Simulation summary

Pt2Si (I4/mmm), free-standing 0.4 nm thick (001) film, 3 atomic layers, both faces Si-terminated / PBEsol on rescaled r²SCAN geometries / density of states at the Fermi level: 0.128 states/(eV atom)
hexagonal TaN (tantalum nitride) (P-6m2, no. 187), self-supporting film (orientation (0001), thickness 1.3 nm), 9 atomic planes, Ta termination on each side, ordered O adsorption on the top surface at 6.7 atoms nm⁻² / r2SCAN (remark: a slightly lower magnetic state may exist) / N(EF) per atom of the conductor: 0.308 states/(eV atom)
tetragonal MoSi2 (molybdenum disilicide) (I4/mmm, no. 139), suspended 2.04 nm diameter [100]-oriented nanowire, 78 atoms per unit cell, composition Mo26Si52 / RPBE on rescaled r²SCAN geometries (remark: functionals differ widely on its moments; its moments gain little, and may vanish with more k-points) / density of states at the Fermi level: 0.432 states/(eV atom)
cubic NiAl (nickel monoaluminide) (Pm-3m, no. 221), randomly distributed Hf_Al substitutional defects, c = 2.8/100 per lattice site, or 6% relative to Al sites only / PBEsol / density of states at the Fermi level: 0.38 states/(eV atom)
tetragonal CuAl2 (copper dialuminide) (I4/mcm, no. 140), randomly distributed Sn_Al substitutional defects, c = 11.9/100 per lattice site, or 18% relative to Al sites only / LDA on PBEsol geometries / density of states at the Fermi level: 0.28 states/(eV atom)
tetragonal TiAl (titanium aluminide) (P4/mmm, no. 123), suspended 1.71 nm diameter [110]-oriented nanowire, Al20Ti20 repeat unit of 40 atoms, indices of the 4-atom cell / PBEsol on rescaled r²SCAN geometries / density of states at the Fermi level: 0.889 states/(eV atom)
hexagonal Co (cobalt) (P63/mmc, no. 194), self-supporting film (orientation (0001), thickness 0.79 nm), 4 atomic layers thick, top surface covered by an ordered fluorine overlayer at 9.6 atoms nm⁻² / r²SCAN on rescaled PBEsol geometries (remark: a lower magnetic state may have been missed) / N(EF) per atom of the conductor: 0.447 states/(eV atom)
cubic Ir (iridium) (Fm-3m, no. 225), randomly distributed As_Ir substitutional defects, 2.9 for every 100 atomic sites of the perfect crystal / PBEsol / density of states at the Fermi level: 0.91 states/(eV atom)
Cu2Al3 (P-3m1), free-standing 0.41 nm thick (11-20) film, 2 atomic layers / RPBE on rescaled r²SCAN geometries / density of states at the Fermi level: 0.320 states/(eV atom)
TiN (Fm-3m), randomly placed B atoms on N sites, 2.9 per 100 lattice sites, or 6% of the N sites / r²SCAN on PBEsol geometries / density of states at the Fermi level: 0.38 states/(eV atom)
tetragonal Al3Os2 (I4/mmm, no. 139), self-supporting film (orientation (110), thickness 1.1 nm), 5-layer slab / r2SCAN / density of states at the Fermi level: 0.702 states/(eV atom)
CoSi (P213), free-standing 0.62 nm thick (110) film, 12 atomic layers, both faces Si-terminated and cut 0.58 Å above the next Co/Si layer, with 3.7 O atoms/nm² adsorbed in an ordered layer on the top face / PBEsol on rescaled r²SCAN geometries (remark: functionals differ widely on its moments) / N(EF) per atom of the conductor: 0.742 states/(eV atom)
cubic PtAl2 (platinum dialuminide) (Fm-3m, no. 225), self-supporting film (orientation (110), thickness 1.46 nm), 7-layer slab / r2SCAN / density of states at the Fermi level: 0.400 states/(eV atom)
hexagonal YAl3 (P63/mmc, no. 194), randomly distributed Al_Y substitutional defects, c = 6.2/100 per lattice site, or 25% relative to Y sites only / LDA on PBEsol geometries / density of states at the Fermi level: 0.37 states/(eV atom)
cubic Ta (tantalum) (Im-3m, no. 229), randomly distributed Ar_Ta substitutional defects, 6.0 for every 100 atomic sites of the perfect crystal / PBEsol (remark: many defects may have changed form on relaxing) / density of states at the Fermi level: 1.1 states/(eV atom)
TiSi2 (Fddd), randomly placed Pt atoms on Ti sites, 11.9 per 100 lattice sites, or 36% of the Ti sites / PBEsol (remark: many defects may have changed form on relaxing; a cell changed shape, which a film might not allow) / density of states at the Fermi level: 0.35 states/(eV atom)
cubic Rh (rhodium) (Fm-3m, no. 225), randomly distributed Sn_Rh substitutional defects, 5.8 for every 100 atomic sites of the perfect crystal / PBEsol / density of states at the Fermi level: 1.2 states/(eV atom)
orthorhombic TiSi (titanium monosilicide) (Pnma, no. 62), randomly distributed Si vacancies, 12.0 per 100 lattice sites, i.e. 24% of the Si sublattice, ferromagnetic initialization / LDA on PBEsol geometries (remark: the lattice partly rebuilt itself on relaxing; a cell changed shape, which a film might not allow; not fully relaxed; relaxed without spin) / density of states at the Fermi level: 0.87 states/(eV atom)
tetragonal W2N (ditungsten nitride) (I41/amd, no. 141), self-supporting film (orientation (100), thickness 0.64 nm), 3-layer slab / PBEsol on rescaled r²SCAN geometries / density of states at the Fermi level: 0.612 states/(eV atom)
hexagonal IrAl3 (P63/mmc, no. 194), suspended 0.85 nm diameter [2-1-10]-oriented nanowire, 16 atoms per unit cell, composition Al12Ir4 / r2SCAN (remark: partly reconstructed from the ideal cut) / density of states at the Fermi level: 0.355 states/(eV atom)
Ta2Si (I4/mcm), free-standing 0.65 nm diameter [110] nanowire, 18 atoms per repeat, as Ta12Si6 / RPBE on rescaled r²SCAN geometries / electronic DOS per atom at the Fermi energy (smearing applied, Fermi energy in the bandgap): 0.327 states/(eV atom)
orthorhombic HfSi2 (hafnium disilicide) (Cmcm, no. 63), suspended 0.92 nm diameter [100]-oriented nanowire, 15 atoms per unit cell, composition Hf5Si10 / r2SCAN (remark: partly reconstructed from the ideal cut; magnetic here, unlike the bulk, perhaps spuriously; its moments gain little, and may vanish with more k-points) / density of states at the Fermi level: 0.328 states/(eV atom)
cubic Cu (copper) (Fm-3m, no. 225), randomly distributed Sb_Cu substitutional defects, 12.0 for every 100 atomic sites of the perfect crystal / PBEsol (remark: the lattice partly rebuilt itself on relaxing; a cell changed shape, which a film might not allow) / density of states at the Fermi level: 0.30 states/(eV atom)
Ta2N (P-3m1), free-standing 0.58 nm diameter [2-1-10] nanowire, 6 atoms per repeat, as Ta4N2 / PBEsol on rescaled r²SCAN geometries / density of states at the Fermi level: 0.842 states/(eV atom)
ScAl (Pm-3m), free-standing 0.47 nm diameter [100] nanowire, 3 atoms per repeat, as Al2Sc / RPBE on rescaled r²SCAN geometries (remark: the relaxation wasn't fully converged) / density of states at the Fermi level: 0.996 states/(eV atom)
ZrSi2 (Cmcm), free-standing 1.56 nm diameter [001] nanowire, 42 atoms per repeat, as Zr14Si28 / RPBE on rescaled r²SCAN geometries (remark: partly reconstructed from the ideal cut) / density of states at the Fermi level: 0.545 states/(eV atom)
amorphous Ti45W30N25, melt-quenched / PBEsol (remark: its elements have begun to separate, so it may depend on the cell's size; a learned potential made the glass) / density of states at the Fermi level: 0.68 states/(eV atom)
orthorhombic PdSi (palladium monosilicide) (Pnma, no. 62), self-supporting film (orientation (001), thickness 1.84 nm), 24-atomic-layer slab, Si-terminated on both sides, unrelaxed spacing of 0.73 Å to the subsurface Pd layer / RPBE on rescaled r²SCAN geometries / density of states at the Fermi level: 0.343 states/(eV atom)
hexagonal Os (osmium) (P63/mmc, no. 194), self-supporting film (orientation (0001), thickness 0.65 nm), 3 atomic layers thick, top surface covered by an ordered hydrogen overlayer at 7.7 atoms nm⁻² / PBEsol on rescaled r²SCAN geometries / N(EF) per atom of the conductor: 0.734 states/(eV atom)
tetragonal HfAl3 (I4/mmm, no. 139), self-supporting film (orientation (101), thickness 1.16 nm), D022, 13 layers thick, both faces Al-terminated, termination plane 0.90 Å over the next Al layer / PBEsol + non-self-consistent spin-orbit coupling on rescaled r²SCAN geometries (remark: partly reconstructed from the ideal cut) / density of states at the Fermi level: 0.277 states/(eV atom)
WC (P-6m2), randomly placed F atoms on C sites, 2.9 per 100 lattice sites, or 6% of the C sites / r²SCAN on PBEsol geometries / density of states at the Fermi level: 0.24 states/(eV atom)
amorphous Ni5Al3, melt-quenched, begun with parallel moments / PBEsol (remark: a learned potential made the glass) / density of states at the Fermi level: 0.60 states/(eV atom) / energy above the Cmmm crystal: 0.173 eV/atom